Simulation summary

r2SCAN gives Ba2NiGe2P5 [P-1] an atomic volume of 23.8 Å3/atom. r²SCAN+rVV10 predicts that PdC [P3] has a volumetric mass density of 8.23 g/cm³, an energy above the convex hull of competing phases of 68 meV/atom, an atomization energy per atom of 6.01 eV/atom and an electronic DOS g(E_F) of 0.59 per eV per atom. r2SCAN predicts that La3AuO6 [P21/c] has a ΔH_f of -2.80 eV/atom. r²SCAN+U gives MnOs2O6 [P-31m] a bulk modulus of 126 GPa. r2SCAN gives KMn4IrAs2 [P4/mmm] a bulk modulus of 40 GPa. r2SCAN predicts that FePd6Ag [Fm-3m] has a ΔH_f of -0.06 eV/atom. r2SCAN gives AgAlZrS4 [Imma] a volumetric mass density of 4.07 g/cm³, an energy above the convex hull of competing phases of 58 meV/atom and an atomization energy per atom of 4.65 eV/atom. r²SCAN+rVV10 gives Ca2Bi2(PO4)3Cl [P1] an elastic shear modulus of 24 GPa and a Young's modulus E of 63 GPa. r²SCAN+rVV10 gives SbTe3 [C2] an atomic volume of 32.9 Å3/atom. r2SCAN gives Rb2SiF6 [Immm] an atomic volume of 17.5 Å3/atom. r2SCAN predicts that Sr5P2O2 [Ima2] has a ΔH_f of -2.01 eV/atom. r2SCAN gives LiHfPtGa [F-43m] an atomic volume of 15.4 Å3/atom. HSE06 predicts that MoBe2C2 [P63/mmc] has a calculated min. direct gap of 0.17 eV. r2SCAN gives Fe8N [I4/mmm] a maximum magnetic moment on an individual atom of 3.02 μB, a saturation magnetization of 2.43 T and an absolute spin polarisation at the Fermi level of 39 %. As measured, Fe8N (I4/mmm) has an ordered moment of 2.8 μB (α'', powder, for Fe, 298 K, average over Fe sites, approximate, neutron diffraction) and a saturation magnetisation of 2.41 T (298 K). r2SCAN predicts that Na2Pb [Cmcm] has a volumetric mass density of 4.97 g/cm³, an atomization energy per atom of 1.89 eV/atom and an electronic DOS g(E_F) of 0.354 per eV per atom. r2SCAN gives Ba2MgMn3N4 [P-6m2] a volumetric mass density of 5.73 g/cm³, an atomization energy per atom of 3.96 eV/atom and an electronic DOS g(E_F) of 0.269 per eV per atom.